At the MACE-MPA-0 (machine-learned potential) level, GaZn2CuTe4 in I-42m (+1.6% biaxial strain in the (100) plane, other dimensions held) shows a strain energy of 4.419 meV/atom and an avg. in-plane stress (+ = tension) of 1.464 GPa.
At the mBEEF level, corundum V2O3 (+2% biaxial strain in the (11-20) plane) shows a net magnetization of 0.80 μB/atom.
According to PET-OMAD-S (machine-learned potential), Cu3Li in Pm-3m has an atomic volume of 11.4 Å^3/atom.
According to rev-vdW-DF2, MoTa5 in Cmmm has an atomic volume of 17.5 Å^3/atom.